KZnP, (11-20) film, ~8 Å thick, outermost K replaced by Cs by N12 → E_vac − E_CBM 1.55 eV